Simulation summary

r2SCAN+rVV10 with HSE06 band edges run on 2H-tungsten(IV) selenide in P63/mmc, Ir at the W position (remark: a further charge may be stable) finished: most positive stable charge state = 1 e, lowest stable charge state = -1 e
DD-RSH-CAM run on 3C-SiC in F-43m, Au on Si's site (remark: a charge may not be stable) finished: most positive stable charge state = 2 e, lowest stable charge state = -2 e